Q: What does GGA-PBE give for Zr4C3N [Pm-3m] (remark: doubtful)?
A: The D(E) averaged from about 0.4 eV below to about 0.4 eV above EF is 0.207 states/eV per atom.

Task: estimate the r²SCAN result for a neutral C vacancy in Na2PdC2 [P-3m1] (30-atom cell, from the pure elements) (remark: doubtful).
Answer: energy of formation 3.59 eV

Q: What does LDA give for β-zirconium monosilicide?
A: The theoretical bandgap is 0.00 eV.
When ZrSi (B27, Pnma) is measured, the band gap is 0 eV (metallic, no gap).

Task: estimate the LDA result for a (11-20)-oriented surface of In3Ga2P2As3 [R3m] (4.1 Å film).
Answer: E_vac − E_VBM 5.42 eV

Task: estimate the PET-OMat-S (machine-learned potential) result for SnSi5C6 [Cm].
Answer: polycrystalline shear modulus in the Voigt-Reuss-Hill approximation 156.1 GPa, Hill-averaged Young's modulus 366.6 GPa, highest phonon frequency at q = 0 for the cell used in the calculation 871.2 cm⁻¹, Poisson's ratio (Voigt–Reuss–Hill average) 0.174, empirically predicted hardness HV 23.57 GPa and vL (polycrystal) 9.900 km/s

Q: What does HSE06 give for a thin (010)-oriented layer of CdHg2Te3 (about 14 Å thick ({110} on the underlying cubic axes), with S for the outermost Te)?
A: The theoretical bandgap is 0.83 eV.

Q: What does PET-OMat-S (machine-learned potential) give for the (11-20) surface of Al2CO [P-6m2] (8.6 Å film)?
A: The γ_surf is 1.34 J/m2.

Q: What does GGA-PBE give for a neutral Ti-on-As antisite in BaTi2As2O [P4/mmm] (24-atom cell)?
A: The D(E) averaged from about 0.4 eV below to about 0.4 eV above EF is 0.753 states/eV per atom.